Relaxed structures from a DFT study of Mg on Ga's site in Ga2O3 (C2/m); at a 6-fold site of Ga

They can include metastable forms, forms that only their symmetry keeps from distorting, and reference structures, such as a clean host or a free molecule. Many lattices were held, and may come from another functional. Learned potentials proposed many of the starting structures, and made any amorphous part.

A supercell with the defect (31 Ga, 1 Mg and 48 O atoms, charge -1), relaxed in r2SCAN:
80
Lattice="-7.5171 -1.5199 5.6388 -6.1283 7.5996 -0.0022 -4.7395 -7.5996 -5.6432" pbc="T T T"
O -8.835 -3.029 -5.299
Ga -6.954 -6.089 -4.61
Ga -6.946 -3.046 -4.605
O -5.035 -6.07 -4.248
O -11.163 -1.522 -4.248
Ga -4.038 -4.551 -3.968
Ga -10.16 -3.039 -3.984
Ga -10.172 0.005 -3.98
O -7.327 -7.598 -3.423
O -7.3 -4.558 -3.437
O -7.323 -1.529 -3.45
O -9.693 -6.08 -2.204
O -9.685 -3.04 -2.208
O -3.498 -1.579 -2.23
O -9.685 0 -2.207
O -9.69 3.034 -2.199
Ga -6.827 -4.557 -1.668
Ga -12.956 -3.039 -1.665
Ga -6.835 -1.511 -1.673
Ga -12.962 0 -1.664
Ga -6.834 1.507 -1.672
O -11.959 -4.56 -1.383
O -5.839 -3.036 -1.381
O -11.959 -1.518 -1.377
O -5.869 -0.002 -1.404
O -11.962 1.518 -1.379
O -5.839 3.036 -1.393
Ga -10.06 -7.601 -1.053
Ga -3.919 -3.014 -1.051
Ga -10.053 -4.559 -1.049
Ga -10.05 -1.519 -1.044
Mg -3.915 0 -1.041
Ga -10.051 1.522 -1.04
O -8.165 -4.563 -0.361
O -14.291 -3.03 -0.36
O -8.168 -1.529 -0.352
O -14.297 -0.002 -0.359
O -8.165 1.522 -0.353
O -1.982 0.001 -0.296
O -8.148 4.543 -0.346
O -10.225 -3.042 0.346
O -16.356 -1.517 0.347
O -10.219 -0.002 0.346
O -10.227 -6.077 0.351
O -4.082 -1.58 0.379
O -4.081 1.58 0.374
O -10.224 3.03 0.354
Ga -8.338 -3.038 1.047
Ga -14.457 -1.523 1.047
Ga -8.322 0.002 1.042
Ga -14.462 1.517 1.037
Ga -8.328 3.047 1.039
Ga -8.343 6.091 1.035
O -12.555 -4.557 1.36
O -6.431 -3.045 1.378
O -12.544 -1.519 1.37
O -6.41 -0.001 1.378
O -12.556 1.519 1.353
O -6.42 3.042 1.381
Ga -11.546 -3.044 1.683
Ga -5.413 -1.53 1.655
Ga -11.542 0.006 1.679
Ga -5.408 1.525 1.654
Ga -11.557 3.036 1.661
O -8.689 -4.567 2.193
O -8.686 -1.516 2.203
O -14.841 0.004 2.19
O -8.676 1.526 2.194
O -8.683 4.559 2.209
O -11.015 0.059 3.405
O -11.078 3.049 3.432
O -11.084 6.078 3.436
Ga -8.245 -1.52 3.99
Ga -8.224 1.519 3.97
Ga -14.355 3.036 3.968
O -7.226 0 4.258
O -13.357 4.558 4.253
Ga -11.437 1.496 4.578
Ga -11.449 4.558 4.591
O -9.539 1.54 5.288

A supercell with the defect (31 Ga, 1 Mg and 48 O atoms, charge -1), relaxed in HSE06:
80
Lattice="-7.5171 -1.5199 5.6388 -6.1283 7.5996 -0.0022 -4.7395 -7.5996 -5.6432" pbc="T T T"
O -8.832 -3.027 -5.289
Ga -6.951 -6.091 -4.609
Ga -6.943 -3.048 -4.604
O -5.029 -6.072 -4.253
O -11.156 -1.521 -4.254
Ga -4.044 -4.552 -3.97
Ga -10.165 -3.039 -3.987
Ga -10.176 0.004 -3.982
O -7.302 -7.599 -3.42
O -7.275 -4.559 -3.435
O -7.298 -1.53 -3.449
O -9.718 -6.08 -2.206
O -9.709 -3.039 -2.21
O -3.523 -1.585 -2.235
O -9.708 0 -2.208
O -9.715 3.033 -2.201
Ga -6.822 -4.558 -1.666
Ga -12.95 -3.038 -1.663
Ga -6.832 -1.512 -1.67
Ga -12.956 0 -1.661
Ga -6.831 1.508 -1.671
O -11.964 -4.559 -1.378
O -5.846 -3.037 -1.375
O -11.964 -1.517 -1.372
O -5.882 -0.002 -1.401
O -11.967 1.518 -1.375
O -5.846 3.035 -1.389
Ga -10.062 -7.602 -1.054
Ga -10.055 -4.559 -1.051
Ga -3.922 -3.013 -1.053
Ga -10.053 -1.519 -1.045
Mg -3.92 0.001 -1.042
Ga -10.054 1.523 -1.041
O -8.168 -4.564 -0.372
O -14.293 -3.03 -0.371
O -8.171 -1.529 -0.36
O -14.3 -0.003 -0.369
O -8.168 1.523 -0.361
O -8.151 4.541 -0.357
O -1.98 0.001 -0.302
O -10.225 -6.077 0.361
O -10.221 -3.042 0.355
O -4.078 -1.585 0.391
O -16.353 -1.517 0.357
O -10.216 -0.003 0.355
O -4.077 1.584 0.386
O -10.222 3.028 0.365
Ga -8.335 -3.037 1.05
Ga -14.454 -1.523 1.048
Ga -8.319 0.002 1.046
Ga -14.46 1.518 1.037
Ga -8.326 3.048 1.041
Ga -8.339 6.092 1.035
O -12.552 1.52 1.346
O -12.55 -4.558 1.354
O -6.426 -3.045 1.373
O -12.539 -1.518 1.367
O -6.403 -0.001 1.372
O -6.414 3.043 1.376
Ga -11.551 -3.045 1.679
Ga -5.419 -1.53 1.653
Ga -11.548 0.008 1.674
Ga -5.414 1.526 1.651
Ga -11.563 3.036 1.658
O -8.665 -4.565 2.195
O -8.662 -1.515 2.207
O -14.817 0.004 2.19
O -8.652 1.526 2.197
O -8.657 4.559 2.21
O -11.039 0.065 3.4
O -11.104 3.05 3.431
O -11.11 6.078 3.435
Ga -8.235 -1.521 3.995
Ga -8.217 1.521 3.974
Ga -14.35 3.036 3.971
O -7.23 0.001 4.265
O -13.362 4.556 4.258
Ga -11.441 1.495 4.575
Ga -11.451 4.557 4.59
O -9.541 1.542 5.278

A supercell with the defect (31 Ga, 1 Mg and 48 O atoms, charge -1), relaxed in PBEsol:
80
Lattice="-7.5171 -1.5199 5.6388 -6.1283 7.5996 -0.0022 -4.7395 -7.5996 -5.6432" pbc="T T T"
O -8.835 -3.029 -5.3
Ga -6.953 -6.089 -4.607
Ga -6.944 -3.046 -4.602
O -5.032 -6.071 -4.247
O -11.16 -1.521 -4.246
Ga -4.039 -4.551 -3.967
Ga -10.16 -3.039 -3.983
Ga -10.171 0.004 -3.978
O -7.33 -1.529 -3.451
O -7.334 -7.599 -3.423
O -7.305 -4.558 -3.436
O -9.687 -6.08 -2.204
O -9.679 -3.04 -2.207
O -3.491 -1.581 -2.231
O -9.678 0 -2.206
O -9.684 3.034 -2.199
Ga -6.826 -4.556 -1.669
Ga -12.955 -3.039 -1.667
Ga -6.838 -1.51 -1.674
Ga -12.961 0.001 -1.666
Ga -6.837 1.507 -1.675
O -11.962 -4.56 -1.384
O -5.842 -3.035 -1.382
O -11.962 -1.517 -1.377
O -5.875 -0.002 -1.407
O -11.964 1.519 -1.381
O -5.842 3.035 -1.395
Ga -10.062 -7.602 -1.055
Ga -10.054 -4.559 -1.051
Ga -3.921 -3.015 -1.054
Ga -10.052 -1.519 -1.046
Mg -3.917 0.001 -1.041
Ga -10.052 1.522 -1.042
O -8.164 -4.563 -0.36
O -14.29 -3.03 -0.36
O -8.168 -1.529 -0.35
O -14.296 -0.003 -0.358
O -8.165 1.523 -0.352
O -1.98 0.001 -0.294
O -8.148 4.543 -0.346
O -10.228 -6.077 0.349
O -10.225 -3.042 0.345
O -16.356 -1.518 0.346
O -10.219 -0.002 0.346
O -4.082 -1.58 0.379
O -4.081 1.58 0.374
O -10.225 3.03 0.353
Ga -14.454 -1.523 1.05
Ga -8.32 0.002 1.046
Ga -14.46 1.517 1.038
Ga -8.327 3.048 1.042
Ga -8.341 6.09 1.037
Ga -8.337 -3.038 1.051
O -12.552 -4.557 1.36
O -6.429 -3.044 1.379
O -12.54 -1.518 1.373
O -6.406 -0.001 1.378
O -12.553 1.519 1.352
O -6.417 3.043 1.382
Ga -11.545 -3.045 1.685
Ga -5.413 -1.53 1.656
Ga -11.541 0.008 1.681
Ga -5.408 1.526 1.655
Ga -11.558 3.036 1.662
O -8.694 -4.567 2.193
O -8.692 -1.516 2.205
O -14.849 0.004 2.188
O -8.681 1.526 2.194
O -8.688 4.559 2.209
O -11.008 0.062 3.404
O -11.072 3.05 3.432
O -11.079 6.078 3.436
Ga -8.242 -1.521 3.991
Ga -8.224 1.519 3.969
Ga -14.355 3.035 3.967
O -7.228 0 4.257
O -13.359 4.556 4.252
Ga -11.439 1.497 4.575
Ga -11.45 4.558 4.589
O -9.539 1.54 5.289

A supercell with the defect (31 Ga, 1 Mg and 48 O atoms, charge -1), relaxed in RPBE:
80
Lattice="-7.5171 -1.5199 5.6388 -6.1283 7.5996 -0.0022 -4.7395 -7.5996 -5.6432" pbc="T T T"
O -8.846 -3.032 -5.313
Ga -6.964 -6.088 -4.6
Ga -6.953 -3.044 -4.593
O -5.042 -6.069 -4.233
O -11.169 -1.522 -4.232
Ga -4.032 -4.549 -3.965
Ga -10.154 -3.039 -3.98
Ga -10.167 0.005 -3.977
O -7.381 -7.598 -3.416
O -7.356 -4.557 -3.43
O -7.378 -1.527 -3.442
O -9.641 -6.081 -2.21
O -9.632 -3.04 -2.213
O -3.443 -1.569 -2.229
O -9.632 0 -2.213
O -9.634 3.037 -2.206
Ga -6.832 -4.555 -1.672
Ga -12.962 -3.04 -1.669
Ga -6.838 -1.506 -1.676
Ga -12.966 0.001 -1.668
Ga -6.836 1.503 -1.676
O -11.956 -4.562 -1.396
O -5.832 -3.034 -1.397
O -11.954 -1.518 -1.391
O -5.853 -0.002 -1.418
O -11.956 1.52 -1.393
O -5.833 3.035 -1.408
Ga -10.055 -7.603 -1.064
Ga -10.046 -4.56 -1.059
Ga -3.91 -3.011 -1.063
Ga -10.043 -1.519 -1.054
Ga -10.042 1.523 -1.052
Mg -3.905 0.001 -1.043
O -8.154 -4.563 -0.348
O -14.282 -3.031 -0.347
O -8.156 -1.528 -0.34
O -14.287 -0.004 -0.346
O -1.978 0.001 -0.286
O -8.153 1.523 -0.341
O -8.137 4.546 -0.333
O -10.238 -6.079 0.336
O -10.236 -3.042 0.334
O -16.368 -1.518 0.333
O -10.229 -0.002 0.334
O -10.234 3.034 0.338
O -4.094 -1.568 0.361
O -4.093 1.569 0.357
Ga -14.468 1.514 1.046
Ga -8.336 3.049 1.049
Ga -8.352 6.091 1.044
Ga -8.345 -3.04 1.056
Ga -14.464 -1.523 1.057
Ga -8.33 0.002 1.052
O -12.559 -4.553 1.377
O -6.435 -3.045 1.391
O -12.547 -1.518 1.383
O -6.417 -0.001 1.391
O -12.558 1.516 1.368
O -6.425 3.042 1.396
Ga -11.536 -3.041 1.694
Ga -5.408 -1.529 1.657
Ga -11.532 0.004 1.69
Ga -5.402 1.524 1.656
Ga -11.55 3.035 1.664
O -8.74 -4.57 2.197
O -8.741 -1.517 2.207
O -14.895 0.002 2.196
O -8.731 1.528 2.199
O -8.74 4.56 2.215
O -10.961 0.05 3.406
O -11.023 3.047 3.426
O -11.032 6.077 3.429
Ga -8.255 -1.522 3.986
Ga -8.232 1.518 3.966
Ga -14.362 3.035 3.964
O -7.224 -0.002 4.242
O -13.354 4.557 4.237
Ga -11.43 1.493 4.568
Ga -11.443 4.557 4.579
O -9.529 1.539 5.303
